First-principles data

Compound & Space group & Theory & Result \\
\hline
RbNa$_{3}$SnO$_{3}$ & C2 & r2SCAN & average volume per atom 20.8 Å^3/atom \\
rubidium hexafluoroarsenate & R$\bar{3}$ & r²SCAN+rVV10 & E$_{form}$ -2.70 eV per atom \\